DFT results

## unmodified (10-10) surface of B4-type (wurtzite) ZnO, ligand transfer O* + TaF5 → O-TaF4* + F*, which hands F to a top Zn atom (originally bonded to 3 O), cell area 1.34 nm²
r2SCAN+rVV10 results
remark: the saddle may be that of another motion
r(F-Zn) at the TS, bond formed: 1.91 angstrom
r(Ta-O) at the TS, bond formed: 2.04 angstrom
tantalum-fluorine distance in the transition-state geometry, for the bond that breaks: 3.36 angstrom
lower bound for the TS imaginary mode (magnitude): 26 1/cm